Calculated properties

Crystal; Symmetry; Theory; V/N [Å³ per atom]
Al2SnS; I-42d; DFT-PBEsol; 24.5